DFT (r2SCAN) gives Hf4Ta2AlC5 (space group P63/mmc) an enthalpy of formation of -0.90 eV per atom.
DFT (r2SCAN) gives lutetium scandate (LuScO3) (space group R3c) an enthalpy of formation of -3.82 eV per atom.
r2SCAN+rVV10 predicts that TlGaO3 (space group C2/m) has an enthalpy of formation of -1.45 eV per atom.
DFT (r2SCAN) gives rock salt zirconium carbide (space group Fm-3m) an enthalpy of formation of -1.00 eV per atom. In the lab, ZrC (Fm-3m) shows a formation enthalpy of -47 kcal/mol (single crystal, 298.15 K).
DFT (r2SCAN) gives Hf4Os3Zn (space group Im-3m) an enthalpy of formation of -0.64 eV per atom.
DFT (r2SCAN) gives La2ZrO5 (space group Pnma) an enthalpy of formation of -3.74 eV per atom.
DFT (r2SCAN) predicts that chalcopyrite CuBS2 has an enthalpy of formation of -0.45 eV per atom.
DFT (r2SCAN) predicts that Ta2Be3Ge (space group P63/mmc) has an enthalpy of formation of -0.34 eV per atom.
DFT (r2SCAN) predicts that Pr3Ir7Ga2 (space group R-3m) has an enthalpy of formation of -0.74 eV per atom.
DFT (r2SCAN) gives HfPd3In2 (space group P4/mmm) an enthalpy of formation of -0.64 eV per atom.
DFT (r2SCAN) gives A-type yttrium oxide an enthalpy of formation of -3.82 eV per atom. In experiments on Y2O3 (Ia-3), the formation enthalpy is -1906 kJ/mol (298 K).
r2SCAN+rVV10 gives Ta6CN2 (space group P-31m) an enthalpy of formation of -0.90 eV per atom.
rev-vdW-DF2 predicts that Mo3N2 (space group R-3c) has an enthalpy of formation of -0.42 eV per atom.
r2SCAN+U gives CaCu2O4 (space group I41/a) an enthalpy of formation of -1.48 eV per atom.
DFT (r2SCAN) predicts that Fe6Si2H (space group Fm-3m) has an enthalpy of formation of -0.15 eV per atom.
r2SCAN+U predicts that rhombohedral LaCuO3 has an enthalpy of formation of -2.27 eV per atom.
DFT (r2SCAN) predicts that Ta3W2SiB2 (space group I4cm) has an enthalpy of formation of -0.58 eV per atom.
revTPSS gives RhPtBe4 (space group F222) an enthalpy of formation of -0.57 eV per atom.
DFT (r2SCAN) gives Hf7SiO16 (space group F-43m) an enthalpy of formation of -3.62 eV per atom.
DFT (r2SCAN) predicts that lead metaantimonate (PbSb2O6) (space group P-31m) has an enthalpy of formation of -1.55 eV per atom.
DFT (r2SCAN) predicts that Ca4SbTe3 (space group Pm-3m) has an enthalpy of formation of -1.61 eV per atom.
r2SCAN+rVV10 gives BaCd2P2 (space group P-3m1) an enthalpy of formation of -0.76 eV per atom.
DFT (r2SCAN) predicts that LiHo2Pt3 (space group C2/m) has an enthalpy of formation of -1.18 eV per atom.
r2SCAN+U gives RaLaFe2O5 (space group P4/mmm) an enthalpy of formation of -2.53 eV per atom.
DFT (r2SCAN) gives LaYScAlO6 (space group P-1) an enthalpy of formation of -3.70 eV per atom.
DFT-PBEsol predicts that Zr18Mo8B3 (space group C2/m) has an enthalpy of formation of -0.15 eV per atom.
DFT (r2SCAN) predicts that Ca4Bi2O9 (space group P63/m) has an enthalpy of formation of -2.17 eV per atom.
DFT (r2SCAN) gives Hf6ZnAl2 (space group I4/mmm) an enthalpy of formation of -0.25 eV per atom.
DFT (r2SCAN) gives Nb6Ga3N2 (space group P63/mcm) an enthalpy of formation of -0.69 eV per atom.
DFT (r2SCAN) gives Ta3NiB5 (space group P-62c) an enthalpy of formation of -0.72 eV per atom.
DFT (r2SCAN) predicts that TiNi9Ge2 (space group Cmmm) has an enthalpy of formation of -0.31 eV per atom.
DFT (r2SCAN) predicts that RbScSiO4 (space group I-4) has an enthalpy of formation of -3.05 eV per atom.